W2S5 [P1, No. 1] by r²SCAN+rVV10 -> crystal density 6.29 g/cc, energy relative to competing phases 9 meV atom⁻¹, cohesive energy per atom 5.37 eV per atom
Hf5C2 [P-3m1, No. 164] by r2SCAN -> crystal density 12.72 g/cc, cohesive energy per atom 7.35 eV per atom, Fermi-level density of states 0.417 per eV per atom
CaAl5P3 [Pm] by r2SCAN -> crystal density 2.30 g/cc, energy relative to competing phases 257 meV atom⁻¹, cohesive energy per atom 3.77 eV per atom, Fermi-level density of states 0.10 per eV per atom
RbLuPtTeO7 [Ima2, No. 46] by PBEsol -> crystal density 8.20 g/cc, energy relative to competing phases 70 meV atom⁻¹
AgInZrTe4 [P1] by r²SCAN+rVV10 -> crystal density 5.79 g/cc, energy relative to competing phases 51 meV atom⁻¹, cohesive energy per atom 3.70 eV per atom, Fermi-level density of states 0.03 per eV per atom
SnS3 [P21212] by r²SCAN+rVV10 -> crystal density 3.83 g/cc, cohesive energy per atom 3.31 eV per atom
TiMo3N4 [P-3m1, No. 164] by r2SCAN -> crystal density 8.22 g/cc, cohesive energy per atom 5.90 eV per atom, Fermi-level density of states 0.44 per eV per atom
Zn2FeScO5 [P3m1, No. 156] by r²SCAN+U -> crystal density 4.97 g/cc
Cu2FeRh3O7 [R3m, No. 160] by r²SCAN+U -> crystal density 6.72 g/cc, energy relative to competing phases 28 meV atom⁻¹
Ca3Ge3V2O12 garnet by r2SCAN -> crystal density 4.48 g/cc, energy relative to competing phases -40 meV atom⁻¹, cohesive energy per atom 5.68 eV per atom
HfAlB4 [Pbam, No. 55] by r2SCAN -> crystal density 7.44 g/cc, energy relative to competing phases 145 meV atom⁻¹, cohesive energy per atom 6.21 eV per atom, Fermi-level density of states 0.16 per eV per atom
Mo4TcO14 [R-3m, No. 166] by r²SCAN+U -> crystal density 4.18 g/cc, energy relative to competing phases 15 meV atom⁻¹, Fermi-level density of states 0.06 per eV per atom